{"formula": "RbSrBi", "sg": "Pnma", "xc": "r2SCAN", "net moment [μB/atom]": 0.00}
{"formula": "Ni2Zr3S6", "sg": "P31m", "xc": "r2SCAN+rVV10", "net moment [μB/atom]": 0.00}
{"formula": "Ti3Mo", "sg": "Fm-3m", "xc": "r2SCAN", "net moment [μB/atom]": 0.67}
{"formula": "PbScS3", "sg": "R-3", "xc": "r2SCAN", "net moment [μB/atom]": 0.00}
{"formula": "MgHg2In6P5S4", "sg": "I-4m2", "xc": "r2SCAN+rVV10", "net moment [μB/atom]": 0.00}
{"formula": "Mg8Cu2AgIn3", "sg": "Cmmm", "xc": "r2SCAN", "net moment [μB/atom]": 0.00}
{"formula": "chalcopyrite AuInS2", "xc": "r2SCAN+rVV10", "net moment [μB/atom]": 0.00}
{"formula": "Ca2TiGeO6", "sg": "R3", "xc": "HSE06", "net moment [μB/atom]": 0.00}
{"formula": "In8Pb2Sn", "sg": "C2/m", "xc": "r2SCAN", "net moment [μB/atom]": 0.00}
{"formula": "Ca6FeN5", "sg": "P63/mcm", "xc": "r2SCAN", "net moment [μB/atom]": 0.00}
{"formula": "InGa3N4", "sg": "P6_3mc", "xc": "HSE06", "net moment [μB/atom]": 0.00}
{"formula": "Cd3Be11Te14", "sg": "P-4m2", "xc": "r2SCAN+rVV10", "net moment [μB/atom]": 0.00}
{"formula": "MgPo", "sg": "Fm-3m", "xc": "r2SCAN", "net moment [μB/atom]": 0.00}
{"formula": "SbBr4", "sg": "Cmmm", "xc": "r2SCAN+rVV10", "net moment [μB/atom]": 0.00}
{"formula": "Cs2LiPO4", "sg": "Cmc2_1", "xc": "r2SCAN", "net moment [μB/atom]": 0.00}
{"formula": "YTh2Sn2S3", "sg": "I4/mmm", "xc": "r2SCAN+rVV10", "net moment [μB/atom]": 0.00}
{"formula": "SiPo2", "sg": "P2_1/c", "xc": "r2SCAN", "net moment [μB/atom]": 0.00}
{"formula": "HfZrCl8", "sg": "C2", "xc": "r2SCAN", "net moment [μB/atom]": 0.00}
{"formula": "HfPt15In2Sn2", "sg": "P4/mmm", "xc": "r2SCAN", "net moment [μB/atom]": 0.00}
{"formula": "CsScSe2", "sg": "R-3m", "xc": "r2SCAN", "net moment [μB/atom]": 0.00}
{"formula": "CsLiBe2I6", "sg": "P1", "xc": "r2SCAN+rVV10", "net moment [μB/atom]": 0.00}
{"formula": "Li3Mg2Cu3Ge3", "sg": "Imm2", "xc": "r2SCAN+rVV10", "net moment [μB/atom]": 0.00}
{"formula": "TlBiPo2", "sg": "R-3m", "xc": "r2SCAN+rVV10", "net moment [μB/atom]": 0.00}
{"formula": "Hf2MoTe2", "sg": "I4/mmm", "xc": "optB86b-vdW", "net moment [μB/atom]": 0.00}
{"formula": "YFe2B2", "sg": "I4/mmm", "xc": "r2SCAN", "remark": "the magnetic order is undecided", "net moment [μB/atom]": 0.59}
{"formula": "Pb7Bi4Te11Se2", "sg": "P-3m1", "xc": "r2SCAN+rVV10", "net moment [μB/atom]": 0.00}
{"formula": "Cu7Ge2", "sg": "P-62m", "xc": "r2SCAN", "net moment [μB/atom]": 0.00}
{"formula": "NaCuO", "sg": "C2/m", "xc": "r2SCAN", "net moment [μB/atom]": 0.00}
{"formula": "cubic tin dioxide", "sg": "Pa-3", "xc": "r2SCAN+rVV10", "net moment [μB/atom]": 0.00}
{"formula": "HfBeSi", "sg": "P-6m2", "xc": "r2SCAN+rVV10", "net moment [μB/atom]": 0.00}
{"formula": "Be3TeO6", "sg": "R-3", "xc": "r2SCAN", "net moment [μB/atom]": 0.00}
{"formula": "Pb2Re2O9", "sg": "P-1", "xc": "r2SCAN", "net moment [μB/atom]": 0.00}